Calculated properties

When NbN on nitride planes Al·Al·Al·Al·Ga·Al·Ga·Al·Ga·Al on GaN at +0% strain, In in channel plane 2 is calculated with PBEsol (remark: planes in order from the GaN), the sheet carrier concentration is 11.7 10¹²/cm², the barrier height (mean) is 1.35 eV, the minimum nitride-plane buckling is 0.56 Å, the depth of the confined electron gas is 3.69 Å and the intersubband spacing is 0.810 eV. When TiN/AlN (11 ML)/GaN at +0% strain with In in plane 4 of the channel is calculated with LDA (remark: planes in order from the GaN), the sheet carrier concentration is 26.5 10¹²/cm², the barrier height (mean) is 1.98 eV, the minimum nitride-plane buckling is 0.54 Å, the depth of the confined electron gas is 7.42 Å and the intersubband spacing is 1.01 eV. We ran PBEsol on Hf/AlN (12 ML)/GaN at −2.4% strain with In in channel plane 2 (remark: planes in order from the GaN) and found that its sheet carrier concentration is 33.5 10¹²/cm², its barrier height (mean) is 1.69 eV, its minimum nitride-plane buckling is 0.59 Å, its depth of the confined electron gas is 3.56 Å and its intersubband spacing is 1.10 eV. We ran PBEsol on the −2.4%-strained heterostructure on GaN with the barrier sequence (AlN)_12(GaN)_2, a top contact of NbC and In incorporated in channel plane 3 (remark: planes in order from the GaN) and found that its sheet carrier concentration is 21.6 10¹²/cm², its barrier height (mean) is 2.17 eV, its minimum nitride-plane buckling is 0.60 Å, its depth of the confined electron gas is 5.75 Å and its intersubband spacing is 1.18 eV. We ran LDA on HfN/AlN (11 ML)/GaN at +0% strain with In in plane 2 of the channel (remark: planes in order from the GaN) and found that its sheet carrier concentration is 52.5 10¹²/cm², its minimum nitride-plane buckling is 0.53 Å, its depth of the confined electron gas is 3.28 Å and its intersubband spacing is 0.917 eV. We ran PBEsol on TiC/AlN (11 ML)/GaN at +0% strain with In in plane 2 of the channel (remark: planes in order from the GaN) and found that its sheet carrier concentration is 14.8 10¹²/cm², its barrier height (mean) is 2.12 eV, its minimum nitride-plane buckling is 0.57 Å, its depth of the confined electron gas is 3.67 Å and its intersubband spacing is 0.819 eV. We ran PBEsol on Sc on nitride planes Al·Al·Al·Al·Al·Al·Al·Al·Al·Al·Al·Al·Al·Al on GaN at −2.4% strain, In in channel plane 4 (remark: planes in order from the GaN) and found that its sheet carrier concentration is 36.3 10¹²/cm², its barrier height (mean) is 1.55 eV, its minimum nitride-plane buckling is 0.59 Å, its depth of the confined electron gas is 7.76 Å and its intersubband spacing is 1.12 eV.